Task: estimate the r²SCAN ΔSCF on r²SCAN+rVV10 geometries result for a C atom (bonded to 3 H and N; C-N 1.48 Å) of intact adsorbed (3-dimethylaminopropyl)dimethylindium on bare non-crystalline InGaZnO₄ (adsorbed at an areal density of 0.86/nm²) (remark: not checked against measurements; one small patch, and a learned potential made the glass; partly dissociated, with a bond stretched by over 18%; at best metastable, as a reacted form is lower).
Answer: core-level C 1s binding-energy shift (relative to C bonded to 3 H and N in gaseous InMe2(dmp)) 0.78 eV, initial-state part of the C 1s shift (relative to C bonded to 3 H and N in gaseous InMe2(dmp)) 1.59 eV and final-state (screening) part of the C 1s shift (relative to C bonded to 3 H and N in gaseous InMe2(dmp)) -0.81 eV